Simulation summary

crystal, system, method, remark, "lower bound on log10 of the ratio of uptake rates, Ru(0001) to ZrO2, at 150 °C", "lower bound on log10 of the ratio of uptake rates, Ru(0001) to ZrO2, at 250 °C", "lower bound on log10 of the ratio of uptake rates, Ru(0001) to ZrO2, at 350 °C", upper limit of the log10 uptake-rate ratio Ru(0001)/ZrO2 at 150 °C, upper limit of the log10 uptake-rate ratio Ru(0001)/ZrO2 at 250 °C, upper limit of the log10 uptake-rate ratio Ru(0001)/ZrO2 at 350 °C
"bare Ru(0001) against ZrO2(-111) (monoclinic, hydroxylated, 4.5 bridging OH per nm²)", "initial uptake of RuO4 with no inhibitor, P_prec = 10 Pa", transition-state theory on rev-vdW-DF2//r²SCAN+rVV10 (no better than guessing on published processes), "this method missed its lab check on sticking probabilities; first steps on ideal surfaces, not a film's selectivity; the limits are for a further step that takes 1 s or no time; this approach missed its lab check on selectivity; uptake on Ru(0001) may be too high", 2.5, 2.8, 3.0, 7.3, 9.2, 10.4